Computed values

Formula & Space group & Case & Functional & Average O–W distance over 3 neighbors for the second of the defect's two O atoms [Å] & ⟨d(O–W)⟩ over 3 W neighbors of one of the defect's two O atoms [Å] \\
\hline
2H-WSe2 & P63/mmc & O on Se's site next to O on Se's site, 2H polytype, at the measured lattice, charge 0, D3h symmetry & DFT (PBEsol) & 2.066 & 2.066 \\